β-KrF2 [P42/mnm] by r²SCAN+rVV10 -> mean Bader charge (Kr) 0.98 e, mean Bader charge (F) -0.49 e
Li3Tl3MgCl8 [R-3m] by r²SCAN+rVV10 -> volume 24 Å³ per atom
LiAl5Se8 [P-42m] by r²SCAN with spin–orbit coupling -> valence spin splitting 0.00 meV, conduction spin splitting 0.00 meV
RbTl3U2Se6 [C2/m] by r²SCAN+rVV10 -> electrons per atom (filled shells, Rb 4p) 6.0, band centre from the valence band top (filled shells, Rb 4p) -10.90 eV, electrons per atom (filled shells, Tl 6s) 1.9, band centre from the valence band top (filled shells, Tl 6s) -5.00 eV, electrons per atom (filled shells, Tl 6p) 0.9, electrons per atom (filled shells, U 6d) 2.3
Y6Pt2Al [Immm] by DFT (r2SCAN) -> interband ε2 (0.5 eV) 63, interband ε2 (0.75 eV) 46, interband ε2 (1 eV) 39, interband ε2 (1.25 eV) 33, interband ε2 (1.5 eV) 25, interband ε2 (2 eV) 15
Fe2CoRh6 [Fmmm] by DFT (r2SCAN) -> volume 13 Å³ per atom
V8W [I4/mmm] by DFT (r2SCAN) -> electrons per atom (filled shells, V 3d) 4.0, band centre from the Fermi level (filled shells, V 3d) -1.45 eV, electrons per atom (filled shells, W 5d) 5.1, band centre from the Fermi level (filled shells, W 5d) -2.24 eV
TaB3 [C2/m] by DFT (r2SCAN) -> nearest neighbours (B–B) 1.75 Å, nearest neighbours (Ta–B) 2.42 Å